Simulation summary

formula  case  theory  remark  result
clean AlN(10-10) slab  I atom (bonded to Si, and to Al of the surface) of intact adsorbed SiH2I2, coverage 1.08 per nm²  HSE06 ΔSCF on r2SCAN+rVV10 geometries  not checked against measurements; at best metastable, as a reacted form is lower  I 3d5/2 BE shift (reference: I attached to Si in SiH2I2 vapor) -1.78 eV
pristine Mo(110)  band of the symmetric Mo-C stretch of C bonded to three Mo and O (one mode per cell) at the reacting site after the step CoCp(CO)2 → Co(C5H5)(CO)* + CO*, 1.1 nm² cell  rev-vdW-DF2  such values missed their lab check in r2SCAN+rVV10; the product may have lower forms  harmonic vibrational wavenumber ν̃ 513 1/cm
interstitial H near the Si3N4/Si(111) interface  2.4 Å into the Si from interface 1, bonded to 1 Si at charge +1, bonded to 1 Si at charge -1  HSE06 hybrid DFT  one site in one model  total spin moment in charge state +1 0.00 μB; closest-neighbor bond length of the H atom, to Si, charge state +1 1.517 Å; q_IAO(H), charge state +1 -0.12 e
product complex of the vapor-phase ligand redistribution Rh(CH2CHCH2)3 + TiCl4 → Rh(CH2CHCH2)2Cl + Ti(CH2CHCH2)Cl3  singlet  ωB97X-D3(BJ)  -  Rh-C internuclear distance for the bond broken in going from reactants to products 4.45 Å; Rh–C Mayer BO (bond cleaved in the reaction) 0.00; Ti-Cl internuclear distance for the bond broken in going from reactants to products 2.45 Å; Ti–Cl Mayer BO (bond cleaved in the reaction) 0.62; d(Rh–Cl) for the bond formed by the reaction 2.46 Å; Mayer bond index of the Rh-Cl bond that the reaction creates 0.44
the reaction CH3CH2I* → CH2CH2I* + H* on Ir(111) precovered with 7.8 CO per nm²  1.03 nm² cell  RPBE//rev-vdW-DF2  the layer rearranges into a higher form than its reference, and a lower one may exist; the barrier may be too high, as the path starts above the reactants' lowest state; the reactant is unbound in this method, so this means little  activation energy (Ea) relative to the adsorbed reactant state 2.41 eV
In-Ga-O in the amorphous phase (In:Ga at. ratio 2:1)  In atom (bonded to 6 O at 2.09 to 2.40 Å), defect-free, quenched sample 3  HSE06 on r2SCAN geometries  such values missed their lab check, which had only other elements; a learned potential made the glass  ¹¹⁵In NQCC (C_Q) -188 MHz
bare Al(111) surface  surface Al atom (bonded to H and 9 Al; 0.2 Å above the adsorbate-free surface's top heavy atom) beside the adsorbed product of the step N2H4 → NHNH2* + H* (N2H4 dissociates at a bond to H), coverage 0.91 per nm²  r2SCAN on r2SCAN+rVV10 geometries  the product may have lower forms  Bader charge on Al in the ground state 0.75 e; QTAIM charge of Al in the presence of the core hole, including the hole's charge -0.62 e
the aqueous oxidation of the Ge-Ge bond of GeH2(OH)-GeH3 (a cluster model of germanium) by H2O2 with HF  3 further explicit waters, etchant at 1 mol/L, its parts already together, multistep oxidation  LC-ωPBE-D3(BJ)/SMD//B3LYP-D4  this method missed its lab check  ΔGRC relative to isolated reactants (T = 25 °C) 15.2 kJ mol⁻¹; G(adduct intermediate) − G(separated reactants) at 25 °C 24.2 kJ mol⁻¹; Gibbs energy of the second transition state relative to the separated reactants (Ge-F forms, Ge-O forms, Ge-Ge breaks, O-O breaks and H transfer, 25 °C) 148.5 kJ/mol; relative free energy of the product complex (PC) at 25 °C, with the sum of the isolated reactants set to zero -365.8 kJ mol⁻¹